Computed values

BeSiSb2 (I-42d), (112)-oriented surface by r2SCAN (remark: may be polar) => surface energy 0.88 J/m2
Pd21Ge8 (I41/a), (100)-oriented surface by r2SCAN => surface energy 1.44 J/m2
LaYO3 (Ibca), (111)-oriented surface by r2SCAN => surface energy 0.84 J/m2
Li2MgGeTe4 (I-42m), (101)-oriented surface by r2SCAN => surface energy 0.30 J/m2
RhPdB (Fdd2), (113)-oriented surface by r2SCAN => surface energy 2.04 J/m2
CaLa2Cu6 (P6/mmm), (11-21)-oriented surface by r2SCAN => surface energy 0.93 J/m2
NbRuSb half-Heusler, (331)-oriented surface by r²SCAN+rVV10 (remark: may be polar) => surface energy 2.38 J/m2
Ca2RuGe2 (C2/m), (20-1)-oriented surface by r2SCAN => surface energy 0.59 J/m2
B2 RuAl (Pm-3m), (210) surface by r2SCAN => surface energy 2.69 J/m2
P4S3 (Pnma), (211)-oriented surface by r²SCAN+rVV10 => surface energy 0.15 J/m2
PbGeS2 (Pmc21), (110)-oriented surface by r²SCAN+rVV10 => surface energy 0.44 J/m2
wurtzite CdO (P63mc), (10-10)-oriented surface by r2SCAN => surface energy 0.90 J/m2; vs experimental value: CdO (Fm-3m): mean surface energy 0.5 J/m² (rough surface enthalpy from heat of dissolution of powder, heat of solution calorimetry)
Hf2Ni (I4/mcm), (111)-oriented surface, without spin polarization by r2SCAN => surface energy 2.14 J/m2
CuCd2GaSe4 (I-42m), (110) surface by r2SCAN => surface energy 0.38 J/m2
Li2CaSiO4 (I-42m), (001)-oriented surface by r2SCAN (remark: may be polar) => surface energy 2.23 J/m2
CaZnF4 (I41/a), (001)-oriented surface by r²SCAN+rVV10 => surface energy 0.74 J/m2